DFT results

With r2SCAN+U+rVV10, we obtain for Cu2AuF8 (P-1) a zz component of the Cu electric-field-gradient tensor in its principal axis system of -13.1 ×10²¹ V/m², a η_Q(Cu) of 0.56, a Cu quadrupolar coupling magnitude of 69.9 MHz and a highest ν_NQR(Cu) of 36.8 MHz.